r2SCAN run on RbKCaH4(100) surface in I4mm, 8.8 Å film finished: CBM depth below vacuum = 0.5 eV